Computed values

crystal	space group	method	result
monoclinic Ir3Rb2S6	C2/m	DFT (r2SCAN)	formation energy -0.76 eV per atom
K3Cu2Br2Cl5	I4/mmm	r2SCAN+U+rVV10	net spin moment 0.00 μB per atom
cubic CaCu3Ir4O12	Im-3	DFT (r2SCAN)	Fermi-level density of states 0.34 per eV per atom
hexagonal Au2Th	P6/mmm	DFT (r2SCAN)	ρλ along the worst axis 15.9 ×10⁻¹⁶ Ω m²
trigonal AtCuO6Sr	P312	r2SCAN+U	cell volume per atom 14.4 Å^3/atom
cubic GaMgPtZr	F-43m	DFT (r2SCAN)	per-atom electron population of the occupied Zr(4d) states 3.3; centre of gravity of the occupied Zr 4d states with respect to the Fermi energy -2.94 eV; per-atom electron population of the occupied Pt(5d) states 9.0; centre of gravity of the occupied Pt 5d states with respect to the Fermi energy -3.95 eV; per-atom electron population of the occupied Ga(4s) states 1.4; centre of gravity of the occupied Ga 4s states with respect to the Fermi energy -7.03 eV
triclinic C14H24Cl2N4O10	P-1	hybrid DFT (HSE06)	computed VBM–CBM gap 5.23 eV
Ni5AlSi2	Pbam	DFT (r2SCAN)	cell volume per atom 10.8 Å^3/atom
rhombohedral silver gallium telluride	R3m	r2SCAN+rVV10	electric field gradient Vzz at Ag 6.07 ×10²¹ V/m²; Ag-site field-gradient asymmetry parameter 0.00; electric field gradient Vzz at Ga -6.48 ×10²¹ V/m²; Ga-site field-gradient asymmetry parameter 0.00; absolute value of the nuclear quadrupole coupling constant of gallium 26.8 MHz; highest zero-field quadrupole resonance frequency of the Ga nuclei 13.4 MHz
monoclinic PSe	C2/m	r2SCAN+rVV10	computed smallest direct band-gap energy Eg,dir 1.28 eV
rhombohedral Cs2F12Fe3Li	R-3m	r2SCAN+U	net magnetization 0.21 T
triclinic AuPSe3Sn	P-1	r2SCAN+rVV10	conduction-band effective mass at 2° from [01−1] 0.49 m0; conduction-band effective mass at 17° from [111] 1.3 m0; conduction-band effective mass at 9° from [1−10] 1.3 m0